At the PBE level, a (100)-oriented RhNiAs surface (space group P4/nmm) (film 8.9 angstroms in thickness) shows a work function of 4.85 eV.
According to PBEsol, a (110)-oriented film of cobalt disilicide (~9 Å thick) has a work function of 4.93 eV.
In experiments on the (111) surface of Ag (Fm-3m), the work function is 4.53 eV (single crystal, (111) face, recommended from several methods). At the PBE level, the (111) surface of Ag (space group Fm-3m) (12.0 Å film) shows a work function of 4.49 eV.
According to r2SCAN, a (010)-oriented AlBNAs surface (space group Cm) (film 3.9 angstroms in thickness) has a work function of 4.26 eV.
According to LDA, a (11-20)-oriented Zr2CN surface (space group R-3m) (film 9.8 angstroms in thickness) has a work function of 3.42 eV.
According to r2SCAN, a (001)-oriented rocksalt yttrium monobismuthide surface (space group Fm-3m) (film 18.7 angstroms in thickness) has a work function of 4.05 eV.
According to r2SCAN, a (001)-oriented Ta2WSi6 surface (space group C222) (film 6.5 angstroms in thickness) has a work function of 4.03 eV.
At the r2SCAN level, a (100)-oriented film of TaW (~11 Å thick, outermost W replaced by Ru) shows a work function of 3.92 eV.
At the PBEsol level, a (10-10)-oriented Ag2In3 surface (space group P-3m1) (film 12.2 angstroms in thickness) shows a work function of 4.24 eV.
At the PBEsol level, the (101) surface of CaCo2As2 (space group I4/mmm) (7.4 Å film) shows a work function of 4.52 eV.
In experiments on CuO (tenorite, C2/c), the work function is 5.3 eV. According to r2SCAN, a (101)-oriented copper monoxide surface (space group P4_2/mmc) (film 5.0 angstroms in thickness) has a work function of 5.61 eV.
According to PBE+D3(BJ), a sheet of Ti2Te2P (space group R-3m) (1 layer) has a work function of 4.86 eV.